First-principles data

TiBrCl (100) (space group P4/nmm) (thickness t = 4.6 Å) was studied in DFT (PBE), where its mean nearest-neighbour distance equals 2.573 Å, its film thickness t from the outermost nuclear positions equals 2.816 Å and its minimum distance between any two atoms equals 2.527 Å.
CoRuGeSi (100) (space group P21) (thickness t = 9.2 Å) was studied in DFT (PBEsol), where its mean nearest-neighbour distance equals 2.318 Å, its film thickness t from the outermost nuclear positions equals 8.254 Å and its minimum distance between any two atoms equals 2.263 Å.
The (100) surface of TaNbP2 (space group Imm2) (8.3 Å film) was studied in DFT (PBE), where its mean nearest-neighbour distance equals 2.477 Å, its film thickness t from the outermost nuclear positions equals 6.692 Å and its minimum distance between any two atoms equals 2.385 Å.
Within DFT (PBE), half-Heusler SnAuSc (110) (space group F-43m) (thickness t = 11.5 Å) is found to have a mean nearest-neighbour distance of 2.780 Å, a film thickness t from the outermost nuclear positions of 9.767 Å and a minimum distance between any two atoms of 2.687 Å.
Within r2SCAN meta-GGA, rosiaite-type CaSb2O6 (11-20) (thickness t = 5.3 Å) is found to have a mean nearest-neighbour distance of 1.951 Å, a film thickness t from the outermost nuclear positions of 4.454 Å and a minimum distance between any two atoms of 1.841 Å.
C14 Laves phase Fe2Ti (10-10) (thickness t = 7.9 Å) was studied in DFT-LDA, where its mean nearest-neighbour distance equals 2.373 Å, its film thickness t from the outermost nuclear positions equals 6.655 Å and its minimum distance between any two atoms equals 2.190 Å.
The (110) surface of TaTi (space group Pm-3m) (6.9 Å film) was studied in DFT (PBE), where its mean nearest-neighbour distance equals 2.740 Å, its film thickness t from the outermost nuclear positions equals 4.472 Å and its minimum distance between any two atoms equals 2.710 Å.
Si2CGe (010) (space group Cm) (thickness t = 6.9 Å) was studied in DFT (PBE), where its mean nearest-neighbour distance equals 1.989 Å, its film thickness t from the outermost nuclear positions equals 6.424 Å and its minimum distance between any two atoms equals 1.804 Å.